First-principles data

sX-LDA gives ordered AgTe0.5S0.5 [Cmc21] a theoretical band gap of 0.00 eV.
r2SCAN predicts that Cd2Zn3Hg3S2Te6 [C2] has a theoretical band gap of 0.58 eV.